Mo2CrNa3O6 (C2/m) was studied in PBEsol (remark: not the ground state), where its frequency of the lowest Γ-point optical mode (negative values denote imaginary frequencies) equals 111.6 cm⁻¹.

Within r2SCAN, W2CSi (Pmc21) is found to have a heat of formation of 0.22 eV/atom.

SnRhMnTi (F-43m) (at the lattice parameters of TiMnCoSn) was studied in LDA, where its calculated electronic band gap equals 0.00 eV.

Rb2Ga2SeTe3 (C2) was studied in PBEsol, where its hole effective mass (harmonic mean over directions) equals 0.466 m₀, its G_H equals 8.81 GPa, its VRH Young's modulus equals 23.10 GPa, its isotropic Poisson ratio (VRH) equals 0.311 and its longitudinal acoustic velocity (polycrystalline average) equals 2.647 km s⁻¹.